With HSE06 hybrid DFT, we obtain for Cd5Zn2Se2Te5 (space group R3m) (remark: doubtful: it includes the strain energy of another functional's geometry) an E_f of -0.61 eV/atom.